Calculated properties

Formula; Method; Remark; Result
Hg hop along the O-Si⁴⁺-O unit around site 1 (Si-O-Si bond angles of 121° and 128°) in Si(111)-SiO₂ interface model E strained by -1.5%; PET-MAD (a learned potential); -; "formation energy relative to the atom in crystalline Si -1.54 eV; migration barrier 5.24 eV"
C-segregated Σ5(310) boundary in Mo (interstitial position 1); PET-MAD (a learned potential, grain ang: 20, relaxed ang: 14); -; "segregation energy per defect -2.15 eV; excess volume 0.372 Å"
Se for Si in plane 5 (site 1, with 1 Ge and 3 Si as neighbours) at a contact of amorphous Ti0.33(Si,Ge)0.67 on Si0.5Ge0.5, sample 4; a tunnelling model on HSE06 + spin-orbit coupling; -; log10 of the contact resistivity in Ω cm² -9.43
S migration along Si²⁺–O–Ge (Ge substituting for Si⁴⁺) at the Si(001)/SiO₂ interface (model A, across 15, ∠Si–O–Si = 142°); r2SCAN (VASP, on a learned potential's structure); -; "formation energy relative to the atom in crystalline Si 1.34 eV; energy change in the hop -0.226 eV"
oxygen on Ni(111) at +2% strain; HSE06 (VASP); -; "O adsorption energy at 1/4 ML -2.14 eV; O adsorption energy from 1/4 to 1/2 ML -0.929 eV; change in work function at 1/4 ML 1.32 eV"
oxygen on the (111) face of aluminum with a layer of rhenium just beneath the top atomic layer; HSE06 (VASP, free layers: 2, layers: 4); -; "O adsorption energy at 1/4 ML -4.10 eV; O adsorption energy from 1/4 to 1/2 ML -4.21 eV; O adsorption energy from 1/2 to 1 ML -5.23 eV; change in work function at 1/4 ML 0.69 eV"
(202̄3) GB in Ru with interstitial C at site 3, S substituting for Ru at the expanded site and the Ru atom at the compressed site removed; r2SCAN (our DFT code, on a learned potential's structure, mesh ang: 32); -; "segregation energy per defect -1.59 eV; boundary energy 0.861 J/m²"
O–Si⁴⁺–O migration pathway for N around site 79 of amorphous SiO₂ sample A (Si–O–Si angles of 137° and 138°); HSE06; -; "formation energy relative to the atom in crystalline Si 2.91 eV; energy change in the hop -0.0906 eV; migration barrier 2.37 eV"
a Σ13(320) grain boundary in Mo with S in hole 1 and its roomy atom taken out and S for its tight atom; PET-MAD (a learned potential); -; "segregation energy per defect -2.12 eV; boundary energy 0.0331 J/m²; excess volume 0.903 Å"
Cu Σ7(111) twist GB with one vacancy at the loose site and one at the tight site; PET-MAD (a learned potential, grain ang: 16, relaxed ang: 11); -; "segregation energy per defect -0.357 eV; boundary energy 1.06 J/m²; excess volume 0.461 Å"
(202̄3) grain boundary in ruthenium with carbon occupying interstitial position 1; LDA (SIESTA, on a learned potential's structure, single-ζ); -; specific resistance 0.6245 fΩ m²
oxygen adlayer formed by exposing Zr(0001) to 30 langmuirs of O₂ at 400 K; kinetic Monte Carlo on the mean of r2SCAN and BEEF-vdW; a bulk oxide is more stable; oxygen coverage 0.83 ML
Ru (101̄4) GB (configuration 2) with a vacancy at its compressed site; LDA (CP2K, on a learned potential's structure, transmission mesh ang: 220); -; specific resistance 0.6254 fΩ m²
O-covered Re(0001) under a strain of +7%; PET-MAD (a learned potential); -; "O adsorption energy at 1/4 ML -5.26 eV; O adsorption energy from 1/4 to 1/2 ML -4.94 eV; O adsorption energy from 1/2 to 1 ML -4.10 eV; upright O vibration at 1/4 ML 500 cm⁻¹"
(112̄2) grain boundary in Ru with S at interstitial site 1 and a vacancy at the compressed site; r²SCAN; -; "segregation energy per defect -1.56 eV; boundary energy 0.577 J/m²; excess volume 0.813 Å"
a Σ11(332) grain boundary in Cu with O in hole 2 and S for its tight atom; PET-MAD (a learned potential, grain ang: 16, relaxed ang: 12); -; "segregation energy per defect -0.354 eV; boundary energy 0.379 J/m²; excess volume 0.931 Å"
O hopping along Ge(for Si³⁺)-S(for O)-Ge(for Si⁴⁺) at a Si(001)/SiO2 interface, model A (across 1: Si-O-Si 118°); PET-MAD (a learned potential); -; "formation energy relative to the atom in crystalline Si 2.54 eV; migration barrier 0.632 eV"
C-segregated Σ5(310) boundary in Cu (interstitial position 2); PET-MAD (a learned potential); -; "segregation energy per defect -0.597 eV; excess volume 0.432 Å"
As_Si at the a-Ti₀.₃₃Si₀.₆₇/Si contact (plane 3, site 1, 4 Si neighbours, sample 1); r2SCAN (VASP, relaxed); -; "segregation energy from the bulk -0.633 eV; shift of the electron barrier -0.493 eV; volume added by the dopant 1.54 Å³"
Al hopping along O-Si⁴⁺-O at a Si(001)/SiO2 interface, model B (around 2: Si-O-Si 123° and 135°); PET-MAD (a learned potential); -; "formation energy relative to the atom in crystalline Si 1.03 eV; energy change in the hop -0.0494 eV"
carbon migrating along a path of two O-substituting CH₂ units joined by Si⁴⁺ at the -2.0%-strained interface between (110) silicon and SiO₂ (model D, around site 25, with Si–O–Si angles of 141° and 127°); PET-MAD (a learned potential); -; "energy change in the hop 2.94 eV; migration barrier 4.04 eV"
substitutional P on Si site 2 (5 Ti and 2 Si neighbors) in the film of the amorphous Ti₀.₅₀Si₀.₅₀/Si contact (sample 23); r2SCAN (VASP, relaxed); -; "segregation energy from the bulk -1.37 eV; shift of the electron barrier 0.0567 eV; volume added by the dopant 0.626 Å³"
Si hopping along O-Si⁴⁺-NH(for O) at a rough Si(001)/SiO2 interface (around 32: Si-O-Si 163° and 128°) at +3.9% strain with charge +2; HSE06; -; "formation energy relative to the atom in crystalline Si and a host with the same charge 2.90 eV; energy change in the hop -1.20 eV; migration barrier 0 eV"
a-Ti₀.₅₀(Si,Ge)0.50/Si₀.₅Ge₀.₅ interface model 4 with Sb_Ge in plane 4 (site 3, first shell of 1 Ge and 3 Si); r²SCAN; -; "volume added by the dopant 9.27 Å³; energy left once the dopant is taken out 0.00013 eV; volume change left once the dopant is taken out, in size 0.97 Å³"